Calculated properties

Zr5Pb3Si (P6_3/mcm) by r2SCAN → percent change of axes for 1 percent of volume (a) 0.31, percent change of axes for 1 percent of volume (c) 0.37
ZnSe2O5 (Pbcn) by r2SCAN → percent change of axes for 1 percent of volume (a) 0.28, percent change of axes for 1 percent of volume (b) 0.21, percent change of axes for 1 percent of volume (c) 0.51
Ca4MgSi2N6 (Fddd) by r2SCAN → percent change of axes for 1 percent of volume (a) 0.28, percent change of axes for 1 percent of volume (b) 0.37, percent change of axes for 1 percent of volume (c) 0.34
perovskite NdRhO3 (Pnma) by r2SCAN → percent change of axes for 1 percent of volume (a) 0.21, percent change of axes for 1 percent of volume (b) 0.32, percent change of axes for 1 percent of volume (c) 0.48
FeTe (Cmme) by r²SCAN+rVV10 → percent change of axes for 1 percent of volume (a) 0.18, percent change of axes for 1 percent of volume (b) 0.23, percent change of axes for 1 percent of volume (c) 0.59
Y2(CN2)3 (C2/m) by r2SCAN → percent change of axes for 1 percent of volume (a) 0.43, percent change of axes for 1 percent of volume (b) 0.49, percent change of axes for 1 percent of volume (c) 0.11
Hf3TiO8 (I-42m) by r2SCAN → percent change of axes for 1 percent of volume (a) 0.26, percent change of axes for 1 percent of volume (c) 0.48
GaCrSe3 (Pnma) by r2SCAN → percent change of axes for 1 percent of volume (a) 0.47, percent change of axes for 1 percent of volume (b) 0.20, percent change of axes for 1 percent of volume (c) 0.33
Sr2IrO4 (I4/mmm) by r2SCAN → percent change of axes for 1 percent of volume (a) 0.30, percent change of axes for 1 percent of volume (c) 0.39
InGa7O12 (P-1) by r2SCAN → percent change of axes for 1 percent of volume (a) 0.37, percent change of axes for 1 percent of volume (b) 0.39, percent change of axes for 1 percent of volume (c) 0.27
Be2SnGeP4 (I-4) by r2SCAN → percent change of axes for 1 percent of volume (a) 0.34, percent change of axes for 1 percent of volume (c) 0.32
MnSn2NbO8 (Cmmm) by r²SCAN+U → percent change of axes for 1 percent of volume (a) 0.39, percent change of axes for 1 percent of volume (b) 0.36, percent change of axes for 1 percent of volume (c) 0.25